Computed values

Compound  System  Method  Remark  Result
NH2/NH-terminated β-Si3N4(0001) with 6.0 NH2 nm⁻² and 6.0 NH nm⁻²  surface N atom (bonded to H and Si, and to Si of the adsorbate; donating an H bond to N; level with the adsorbate-free surface's top heavy atom) beside the adsorbed product of the step N-H* + N-SiH3* → (N)2SiH2* + H2 (earlier: SiH3(NiPr2) binds at N-H and loses NiPr2 as HNiPr2), coverage 0.67 per nm²  HSE06 ΔSCF on r2SCAN+rVV10 geometries  its lab check passed, but had no case like this; the product may have lower forms  core-level N 1s binding energy (from the vacuum level of the adsorbate-free surface, calibrated to one measured line) 401.16 eV; core-level N 1s binding-energy shift (relative to the substrate's own line) 0.72 eV
metal-insulator-metal stack (amorphous Al2O3, TiN(001) electrodes, O excess of 5.2 atoms/nm²)  N atom (bonded to 6 Ti at 1.97 to 2.55 Å; 2.2 Å from the defect's centre; 1.9 Å into the electrode from the electrode's outer plane) at interstitial O (3.2 Å into the electrode from the electrode's outer plane) in a stack  r2SCAN ΔSCF  atoms' shifts narrowly missed their lab check; one small model of the interface; the stack has a lower, rebuilt form  core-level N 1s binding energy (from the Fermi level, calibrated to one measured line) 396.37 eV; core-level N 1s binding-energy shift (relative to the mean line inside the electrode without the defect) -0.92 eV
silanol-terminated SiO2 (α-cristobalite, (101) face) with 4.9 single ≡Si–OH sites per nm²  N atom (in C16H41HfN4; bonded to 2 C and Hf; N-C 1.45 to 1.46 Å, N-Hf 2.03 Å; one of 2 alike) of reacted Hf(NEt2)4 (turned into C16H41HfN4 (with H from the slab, on O)), coverage 0.61 per nm²  r2SCAN ΔSCF on r2SCAN+rVV10 geometries  its lab check passed, but had no case like this; other products may be lower  core-level N 1s binding energy (from the vacuum level of the adsorbate-free surface, calibrated to one measured line) 402.38 eV
clean Mo(110) surface  N atom (in C8H24N4Ta; bonded to 2 C and Ta, and to Mo of the surface; N-C 1.46 to 1.47 Å, N-Ta 2.15 Å, N-surface Mo 2.27 Å) of reacted Ta(NMe2)5 (split into C8H24N4Ta (on Mo) and C2H6N (on Mo)), coverage 0.89 per nm²  r2SCAN ΔSCF on r2SCAN+rVV10 geometries  its lab check passed, but had no case like this; other products may be lower  core-level N 1s binding energy (from the Fermi level, calibrated to one measured line) 398.96 eV
monoclinic HfO2(-111) hydroxylated to 2.3 bridged and 2.3 terminal OH groups/nm²  N atom (in C8H25N4Sn; bonded to H, 2 C and Sn; donating an H bond to O) of reacted Sn(NMe2)4 (turned into C8H25N4Sn (with H from the slab, on Hf and O)), coverage 0.76 per nm²  PBEsol ΔSCF on r2SCAN+rVV10 geometries  its lab check passed, but had no case like this; other products may be lower  core-level N 1s binding energy (from the vacuum level of the adsorbate-free surface, calibrated to one measured line) 404.78 eV
Ir(111), with a quarter layer of O in fcc hollows (2×2)  N atom (bonded to 2 C and Sn, and to Ir of the surface; one of 2 alike) of intact adsorbed Sn(NMe2)4, coverage 0.98 per nm²  PBEsol ΔSCF on r2SCAN+rVV10 geometries  its lab check passed, but had no case like this; partly dissociated, with a bond stretched by over 18%  core-level N 1s binding energy (from the Fermi level, calibrated to one measured line) 397.84 eV
monoclinic HfO2(010) between TiN(001) electrodes with 3.7 more O per nm²  N atom (bonded to 1 H at 1.04 Å and 3 Ti at 2.15 to 2.29 Å; bonded to the added H; 2.1 Å into the electrode from the electrode's outer plane) at interstitial H (2.7 Å into the electrode from the electrode's outer plane) in a stack  LAK ΔSCF on r2SCAN geometries  atoms' shifts narrowly missed their lab check; one small model of the interface  core-level N 1s binding energy (from the Fermi level, calibrated to one measured line) 397.76 eV; core-level N 1s binding-energy shift (relative to the mean line inside the electrode without the defect) 0.66 eV
clean Rh(111) surface  N atom (bonded to N, and to Rh of the surface) of intact adsorbed N2, coverage 1.01 per nm²  r2SCAN ΔSCF on r2SCAN+rVV10 geometries  -  core-level N 1s binding energy (from the Fermi level, calibrated to one measured line) 400.54 eV
adsorbate-free Si(100) with buckled Si-Si dimers in a p(2×2) arrangement  N atom (bonded to 2 H and C, and to Si of the surface) of intact adsorbed aniline, coverage 0.85 per nm²  r2SCAN ΔSCF on r2SCAN+rVV10 geometries  -  core-level N 1s binding energy (from the vacuum level of the adsorbate-free surface, calibrated to one measured line) 406.58 eV
clean C54-TiSi2(001)  N atom (in C12H29N3Ta; bonded to 2 C and Ta) of reacted Ta(NtBu)(NEt2)3 (split into C12H29N3Ta (on Si and Ti) and C4H10N (on Si and Ti)), coverage 0.64 per nm²  r2SCAN ΔSCF on r2SCAN+rVV10 geometries  its lab check passed, but had no case like this; the thin slab distorts; the surface is metastable, as it has a lower form; other products may be lower  core-level N 1s binding energy (from the Fermi level, calibrated to one measured line) 398.06 eV
bare NiAl(110)  N atom (bonded to 2 Ni and 3 Al of the surface) of adsorbed atomic N, coverage 1.08 per nm²  RPBE ΔSCF on r2SCAN+rVV10 geometries  its lab check passed, but had no case like this; a bond of the surface opens  core-level N 1s binding energy (from the Fermi level, calibrated to one measured line) 396.74 eV
Ru(0001), with a quarter layer of O in hcp hollows (2×2)  N atom (bonded to N) of intact adsorbed N2, coverage 0.99 per nm²  PBEsol ΔSCF on r2SCAN+rVV10 geometries  -  core-level N 1s binding energy (from the Fermi level, calibrated to one measured line) 398.78 eV